With HSE12s, we obtain for SnCuNb2 (space group P4/mmm) (remark: doubtful) a ⟨v_F⟩ of 5.407 10⁵ m/s. Calculations on Y2InS (space group R-3m) with HSE06 (remark: doubtful) yield a ⟨v_F⟩ of 5.304 10⁵ m/s.